Computed values

gaseous TaF4(NHtBu)⁺, doublet, cation of: (tert-butylamido)tetrafluorotantalum
functional: ωB97X-D3(BJ)
remark: the ion is at best metastable
shortest Ta-F distance (center to ligand): 1.815 Å
longest Ta-F distance (center to ligand): 1.862 Å
Ta-N distance: 2.171 Å
smallest F-Ta-F angle: 95 degrees
largest F-Ta-F angle: 156 degrees
smallest F-Ta-N angle: 79 degrees

gaseous TaF5(py)⁺, doublet, cation of: pentafluoro(pyridine)tantalum
functional: ωB97X-D3(BJ)
shortest Ta-F distance (center to ligand): 1.833 Å
longest Ta-F distance (center to ligand): 1.885 Å
Ta-N distance: 2.422 Å
smallest F-Ta-F angle: 86 degrees
largest F-Ta-F angle: 154 degrees
smallest F-Ta-N angle: 77 degrees

gaseous TaF4(OiPr)
functional: PBE0-D3(BJ)
shortest Ta-F distance (centre to ligand): 1.866 Å
longest Ta-F distance (centre to ligand): 1.885 Å
Ta-O distance (centre to ligand): 1.812 Å
intrinsic atomic orbital charge on the central Ta: 2.15 e
Bader charge on the central Ta: 3.19 e

gaseous TaF5(PH3)⁺, doublet, in loosely held pieces, cation of: pentafluoro(phosphine)tantalum
functional: ωB97X-D3(BJ)
shortest Ta-F distance: 1.836 Å
Ta-P distance: 4.249 Å

gaseous TaF4(NCO), name: tetrafluoro(isocyanato)tantalum
functional: ωB97X-D3(BJ)
shortest Ta-F distance (center to ligand): 1.856 Å
longest Ta-F distance (center to ligand): 1.882 Å
Ta-N distance: 1.945 Å
smallest F-Ta-F angle: 88 degrees
largest F-Ta-F angle: 172 degrees
smallest F-Ta-N angle: 94 degrees

gaseous TaF5(C2H4)
functional: PBE0-D3(BJ)
shortest Ta-F distance (centre to ligand): 1.834 Å
longest Ta-F distance (centre to ligand): 1.878 Å
Ta-C distance (centre to ligand): 2.863 Å
intrinsic atomic orbital charge on the central Ta: 2.22 e
Bader charge on the central Ta: 3.23 e

gaseous TaF4Cl⁻, doublet, anion of: chlorotetrafluorotantalum
functional: ωB97X-D3(BJ)
shortest Ta-F distance (center to ligand): 1.899 Å
longest Ta-F distance (center to ligand): 1.977 Å
Ta-Cl distance: 2.450 Å
smallest Cl-Ta-F angle: 89 degrees
largest Cl-Ta-F angle: 177 degrees
smallest F-Ta-F angle: 88 degrees